Calculated properties

MACE-MPA-0 (machine-learned potential) run on niobium(III) nitride (NbN) (space group I41md) finished: formation energy = -0.99 eV per atom [lab value: NbN (hexagonal): formation enthalpy = -55.9 kcal/mol (298 K)]
r2SCAN+D3(BJ) run on tetragonal tungsten silicide (space group I4/mmm) finished: formation energy = -0.38 eV per atom [lab value: formation enthalpy = -22 kcal/mol (C11 tetragonal)]